DFT results

Calculations on the C_B(0,-1) C_B(0,0) C_N(0,-1) C_N(0,1) defect in hBN under (+1, +1)% strain with HSE06 yield a Huang–Rhys vibronic coupling parameter S of 3.52, a linear Stark shift dipole moment of 18.4 D and an excitation energy of the triplet state of 1.26 eV.